NbIr6Zn5 (space group Cmmm) / r2SCAN meta-GGA / colour CIELAB (L*) 76 / colour CIELAB (a*) 0.00 / colour CIELAB (b*) -3 / colour CIELAB (C*) 3
Ca2YZrAs4 (space group #10) / r2SCAN meta-GGA / field gradient Vzz (Y) 0.74 ×10²¹ V/m² / field gradient's asymmetry (Y) 0.74 / field gradient Vzz (Zr) -1.56 ×10²¹ V/m² / field gradient's asymmetry (Zr) 0.60 / quadrupole coupling size (Zr) 6.65 MHz / highest NQR line (Zr) 1.88 MHz
Sc6RuRh5 (space group #65) / r2SCAN meta-GGA / interband ε2 (0.5 eV) 100 / interband ε2 (0.75 eV) 60 / interband ε2 (1 eV) 47 / interband ε2 (1.25 eV) 29 / interband ε2 (1.5 eV) 19 / interband ε2 (2 eV) 10
Ni2Ir (space group #8) / r2SCAN meta-GGA / mean Bader charge (Ni) 0.19 e / mean Bader charge (Ir) -0.37 e
Fr4CmO4 (space group #12) / r2SCAN+rVV10 shifted to the HSE06 gap / refractive index at 589 nm (at 30° from a) 1.95 / refractive index at 589 nm (at 25° from b) 2.05 / refractive index at 589 nm (at 51° from c) 2.38
C8H9NO6 (space group #7) / r2SCAN meta-GGA / r2SCAN gap without the coupling 3.23 eV
Y6CO2N3 (space group #12) / r2SCAN meta-GGA / mean Bader basin volume (Y) 13.4 Å³ / mean Bader basin volume (C) 18.8 Å³ / mean Bader basin volume (O) 14.4 Å³ / mean Bader basin volume (N) 16.1 Å³
Bi6VO12 (space group #148) / r2SCAN meta-GGA / absorption of a small sphere in water (400 to 700 nm) 11 μm²/μm³ / absorption of a small sphere in water (700 to 1350 nm) 3.1 μm²/μm³
Rb2S2O3·H2O (space group #12) / r2SCAN meta-GGA / volume 16 Å³/atom
Fe7Sn8 (space group P2/m) / r2SCAN meta-GGA / states at the Fermi level per eV per atom of its element (Fe 3d) 0.55 / states at the Fermi level per eV per atom of its element (Sn 5s) 0.051 / states at the Fermi level per eV per atom of its element (Sn 5p) 0.21
Hf3TiZn2 (space group #99) / r2SCAN meta-GGA / mean Bader charge (Ti) 0.89 e / mean Bader charge (Zn) -1.15 e
Y8GeTe3S3 (space group #166) / r2SCAN+rVV10 (remark: metallic, and in good metals electrons carry most of the heat) / bulk over shear modulus 1.66 / longitudinal sound speed 4.90 km/s / transverse sound speed 2.84 km/s / mean sound speed 3.15 km/s / Debye temperature 316 K / minimum lattice thermal conductivity 0.67 W/(m K)